HSE06 gives a (11-20)-oriented surface of Ca$_{3}$N$_{2}$ [P-3m1, no. 164] (film thickness 7.7 Å) a surface energy γ of 1.04 J/m².
r2SCAN+rVV10 gives a (100)-oriented surface of Ni$_{3}$Cu$_{4}$ [C2/m, no. 12] (film thickness 10.8 Å) an average DOS within approximately ±0.2 eV of the Fermi level of 0.744 states/eV per atom, a near-E$_{F}$ spin polarization of -50.34 % and a highest spin magnetic moment among all atomic sites of 0.809 μ_B.
r2SCAN predicts that Al-site Cd in C15 YbAl$_{2}$ (1 in every 16 substituted) (remark: doubtful) has an average DOS within approximately ±0.4 eV of the Fermi level of 3.158 states/eV per atom.
PBEsol gives IrSiTe [P2$_{1}$/c, no. 14] a heat of formation of -0.51 eV per atom.
optB88-vdW gives TaSn$_{2}$ [P3$_{1}$12, no. 151] an average DOS within approximately ±0.4 eV of the Fermi level of 0.432 states/eV per atom.
r2SCAN gives a (110)-oriented surface of TiSe [Pnma, no. 62] (film thickness 4.5 Å) an average DOS within approximately ±0.2 eV of the Fermi level of 1.049 states/eV per atom.
PET-OMAD-S (machine-learned potential) gives MoPd$_{8}$ [I4/mmm, no. 139] a Hill-averaged shear modulus G$_{H}$ of 71.75 GPa, an E$_{VRH}$ of 193.0 GPa, an elastic stiffness c11 of 317.5 GPa, an elastic stiffness c12 of 125.2 GPa, an elastic stiffness c13 of 177.2 GPa and an elastic stiffness c33 of 270.1 GPa.
r2SCAN predicts that a (110)-oriented surface of Hf$_{2}$Zr$_{2}$TiN$_{5}$ [I4mm, no. 107] (film thickness 9.0 Å) has an average DOS within approximately ±0.2 eV of the Fermi level of 0.417 states/eV per atom.
r2SCAN+rVV10 gives neutral antisite Mn on the At sublattice in MnAt$_{2}$ [C2/m, no. 12] (36-site supercell) a computed largest energy gap near the Fermi level of 0.543 eV and a computed occupied-unoccupied gap of 0.000 eV.
PBEsol gives a (11-20)-oriented surface of In$_{2}$Ga$_{2}$PSb$_{3}$ [R-3m, no. 166] (film thickness 7.9 Å) a vacuum work function of 4.56 eV.
PBEsol gives a neutral Fe-on-Mn antisite in HfZrMnFe [F-43m] (32-atom cell) an average DOS within approximately ±0.4 eV of the Fermi level of 0.956 states/eV per atom, a near-E$_{F}$ spin polarization of -16.99 %, a total spin magnetic moment of the cell of 2.368 μ_B and a highest spin magnetic moment among all atomic sites of 0.280 μ_B.
HSE06 predicts that the (110) surface of CaBi [P4/mmm] (10.5 Å film) has a computed bandgap of 0.00 eV.
PBEsol predicts that a (11-20)-oriented surface of ZrTi$_{2}$VN$_{4}$ [R-3m, no. 166] (film thickness 7.5 Å) has a vacuum work function of 3.16 eV.
HISS+SOC predicts that a sheet of Cu2HfSe3 [P21/m] (1 layer) has a computed smallest valence-to-conduction band gap at the same k-point of 1.439 eV and a hole effective mass m$_{h}$* harmonically averaged over directions of 0.497 m_0.
r2SCAN+SOC predicts that Ti substituting for Si in FeSi [Pm-3m] (1 in 16) (remark: doubtful: the average over energy may be far from the value at the Fermi level itself, and can even change the other way) has an average DOS within approximately ±0.4 eV of the Fermi level of 0.475 states/eV per atom.
PBEsol predicts that a neutral Ti vacancy (next to 12 Al) in Ti$_{3}$CoAl$_{8}$ [P2/m, no. 10] (24-atom supercell, referenced to the pure elements) has a defect formation energy of 2.24 eV.
MACE-MPA-0 (machine-learned potential) predicts that a neutral Ge vacancy (site 6 of 7) in SnGe$_{7}$SeTe$_{7}$ [P1, no. 1] (32-atom supercell, referenced to the pure elements) has a defect formation energy of 0.14 eV.
HISS predicts that ZrNbCN [P3m1, no. 156] has an average DOS within approximately ±0.4 eV of the Fermi level of 0.174 states/eV per atom.
r2SCAN predicts that TiPtSi [P63mc] has an average DOS within approximately ±0.4 eV of the Fermi level of 0.380 states/eV per atom.
r2SCAN predicts that Nb4Ni [Fmmm] has an average DOS within approximately ±0.2 eV of the Fermi level of 1.001 states/eV per atom.
MS1 gives BaSrTi$_{2}$O$_{6}$ [Imm2, no. 44] (remark: doubtful) a formation energy referenced to the Amm2 phases of BaTiO$_{3}$ and SrTiO$_{3}$ of 6.179 meV atom⁻¹.
r2SCAN gives a neutral Cu vacancy in AgCu4In [F-43m] (24-atom cell, from the pure elements) a defect formation energy of 0.85 eV.
r2SCAN+rVV10 predicts that a free-standing 2D crystal of orthorhombic GeS (2-layer-thick film) has a cleaving energy of 0.49 J/m².
r2SCAN gives SrMgPt$_{2}$Si$_{2}$ [P-3m1, no. 164] an average DOS within approximately ±0.2 eV of the Fermi level of 0.349 states/eV per atom.